Within the study of doping limits (r2SCAN+rVV10, against HSE06's band edges), Ir2Sb3As3 (R-3) is found to have a p-type Fermi level limit above Ev of -1.09 eV and an n-type doping limit below the conduction band minimum of -0.17 eV.
LaBiAl2O6 (Cmc2_1) was studied in r2SCAN, where its crystal density equals 7.53 g/cm3.
YZr2NbSnC3 (P6_3mc) was studied in r2SCAN, where its E_form equals -0.81 eV atom⁻¹.
Li3Sr2SbO6 (Fddd) was studied in HSE06, where its calculated band gap Eg equals 4.70 eV.
The (111) surface of Ca3TeO6 (P21/c) was studied in r2SCAN, where its surface energy per unit area equals 1.41 J m⁻².
Within r2SCAN, CsAg2I3 (Pnma) is found to have an E_form of -0.82 eV atom⁻¹.
Within PBEsol, RuB (P-6m2) is found to have a crystal density of 9.37 g/cm3, an energy relative to competing phases of -54 meV/atom and an electronic DOS g(EF) of 0.26 per eV per atom.
Mg3MnCo4Ni (Imma) was studied in r2SCAN, where its compression modulus equals 112 GPa.
ZnNiF6 (R-3) was studied in r2SCAN+rVV10, where its V/N equals 10.7 Å3/atom.
Within r2SCAN, CsScTe2 (I4/mcm) is found to have a V/N of 41.3 Å3/atom.
Within r2SCAN, CuNi2Se6 (P21/c) is found to have a shear modulus of 44 GPa and a Young's modulus of 110 GPa.
Within r2SCAN+rVV10, Ba2MgGe2O7 (P-42_1m) is found to have an E_form of -2.65 eV atom⁻¹.
AlTa2N3 (P63/mmc) was studied in r2SCAN, where its shear modulus equals 252 GPa and its Young's modulus equals 604 GPa.
KCuSi4O9 (C2/m) was studied in PBEsol, where its net spin moment equals 0.00 μ_B/atom.
Ba6HfSn5O18 (P-3m1) was studied in HSE06, where its calculated electronic band gap Eg with SOC included equals 3.20 eV, its crystal density equals 7.40 g/cm3 and its energy relative to competing phases equals 0 meV/atom.
Within r2SCAN, Sc2V3C4 (I4/m) is found to have a V/N of 11.3 Å3/atom.
TaMo3Se2S6 (Pmm2) was studied in r2SCAN+rVV10, where its crystal density equals 5.97 g/cm3, its energy relative to competing phases equals 3 meV/atom, its energy of cohesion equals 5.17 eV atom⁻¹ and its electronic DOS g(EF) equals 0.21 per eV per atom.
Ag3Ge2Si3P6 (I-43m) was studied in r2SCAN, where its crystal density equals 4.60 g/cm3, its energy relative to competing phases equals -35 meV/atom and its energy of cohesion equals 3.77 eV atom⁻¹.
Ni8P8H (P1) (NM calculation) was studied in r2SCAN, where its crystal density equals 5.85 g/cm3, its energy of cohesion equals 4.30 eV atom⁻¹ and its electronic DOS g(EF) equals 0.273 per eV per atom.
The (110) face of Rb2HfO3 (Cmcm) was studied in r2SCAN, where its valence band maximum below the vacuum level equals 3.27 eV.
Within r2SCAN, Ca5Bi2O2 (Imma) is found to have an E_form of -1.99 eV atom⁻¹.
OsSi4P4 (P1) was studied in r2SCAN, where its E_form equals -0.38 eV atom⁻¹.
The (010) face of GeTa4Te4 (Pbam) was studied in r2SCAN+rVV10, where its surface energy per unit area equals 0.15 J m⁻².
Lu8InAl7O24 (P-1) was studied in PBE0, where its calculated band gap Eg equals 7.74 eV.
MnTi2O5 (C2/c) was studied in r2SCAN, where its maximum magnetic moment on an individual atom equals 4.07 μB, its μ_0M_s equals 0.00 T and its energy of the lowest non-ferromagnetic order relative to the ferromagnetic state equals -22 meV per magnetic atom.
Within r2SCAN with spin-orbit coupling, SrPbW2O8 (I-4) is found to have an Eg (r2SCAN+SOC) of 3.59 eV.
Zr2ZnGa5 (I4/mmm) was studied in r2SCAN, where its V/N equals 16.8 Å3/atom.
Within r2SCAN, W2ReRh3 (Pmma) is found to have a shear modulus of 175 GPa and a Young's modulus of 445 GPa.
Bi7Ta3O18 (P1) was studied in r2SCAN, where its shear modulus equals 49 GPa and its Young's modulus equals 122 GPa.
The (010) face of Gd3HfO5N (Cmc2_1) was studied in r2SCAN, where its surface energy per unit area equals 1.26 J m⁻².
Zr5Ge2Bi2 (Cmce) was studied in r2SCAN, where its minimum anti-site pair energy equals 1.20 eV.
Ir6BeGa4Al (C2/m) was studied in r2SCAN, where its E_form equals -0.58 eV atom⁻¹.